Within DFT-r2SCAN, Ti19C16O4 (space group P-3m1) is found to have a volume of 10.3 Å^3/atom.

Within DFT-r2SCAN, CuO40Sc15Se8 (space group P1) is found to have a volume of 13.3 Å^3/atom.

Mg2CdZn2S5 (space group C2) was studied in DFT-r2SCAN, where its volume equals 21.9 Å^3/atom.

the potassium platinum phosphide K2Pt8P (space group Amm2) was studied in DFT-r2SCAN, where its volume equals 18.5 Å^3/atom.

intermetallic K2Pt2In (space group C2/c) was studied in r2SCAN+rVV10, where its volume equals 26.3 Å^3/atom.

Within DFT-r2SCAN, the nickel platinum phosphide NiPt2P6 (space group P-3) is found to have a volume of 15.0 Å^3/atom.

the bismuth nickel oxide Bi4Ni6O19 (space group I23) was studied in DFT-r2SCAN, where its volume equals 10.7 Å^3/atom.

Within LAK, BeP2Si (space group I-42d) is found to have a volume of 16.9 Å^3/atom.